First-principles data

Compound; Symmetry; Functional; Remark; ΔHf [eV atom⁻¹]
HoAgS2; I4_1/amd; DFT (r2SCAN); doubtful: it includes the strain energy of another functional's geometry; -1.6
SnGe2SiO8; C2/m; DFT (PBE); doubtful: it includes the strain energy of another functional's geometry; -1.8
AgCrTaO4; P4_322; PBE+U; -; -2.2
Al2GaAs3; Imm2; PET-OMat-S (machine-learned potential); -; -0.4
TaZrN; P4/nmm; DFT (r2SCAN); -; -0.8
Hf2SnGeO8; P2/m; SevenNet-0 (machine-learned potential); -; -2.6
PbSrZr2O6; Fm-3m; SevenNet-0 (machine-learned potential); -; -2.8
Zn5S2Se2Te; I-4m2; DFT (PBE); -; -0.7